Calculated properties

Compound & Symmetry & Case & Method & Remark & Result \\
\hline
AgGaSeS & I212121 & -3% biaxial strain in the (001) plane, other dimensions held & DFT-PBEsol & - & hole mass (harmonic mean over directions) 0.261 m_e; energy relative to the unstrained cell 20.91 meV/atom; mean in-plane stress, positive in tension -5.076 GPa \\
cubic perovskite lead metastannate & - & uniaxial [001] strain of +2% & vdW-DF-C09 & doubtful & hole mass (harmonic mean over directions) 1.536 m_e \\
Sc$_{2}$GeHfO$_{6}$ & R$\bar{3}$ & external pressure of 3 GPa & r2SCAN+rVV10 & - & hole mass (harmonic mean over directions) 1.186 m_e \\
Ag$_{5}$Li$_{3}$O$_{4}$ & C2/m & - & DFT-r2SCAN & - & hole mass (harmonic mean over directions) 0.907 m_e; shear modulus (Hill average) 10.84 GPa; Young's modulus (Hill average) 30.44 GPa; Poisson's ratio (Hill average) 0.404; longitudinal speed of sound in a polycrystal 3.387 km/s \\
ScInSiGeO7 & P1 & -2.4% biaxial strain in the (001) plane & DFT-PBE & - & hole mass (harmonic mean over directions) 1.997 m_e \\
PtTi$_{2}$Ba$_{4}$O$_{10}$ & Cmce & uniaxial [010] strain of +2% & DFT-PBEsol & doubtful & hole mass (harmonic mean over directions) 2.468 m_e \\
AlSc$_{2}$YN$_{4}$ & I4/mmm & uniaxial [100] strain of +1% & DFT-PBEsol & doubtful: the gap is so narrow that the bands may be inverted & hole mass (harmonic mean over directions) 0.379 m_e \\
NbMo2ReS8 & - & sheet, +1% biaxial strain in its plane & GFN1-xTB (tight binding) & - & hole mass (harmonic mean over directions) 1.792 m_e; energy relative to the unstrained cell 1.823 meV/atom; mean in-plane stress, positive in tension 0.953 N/m \\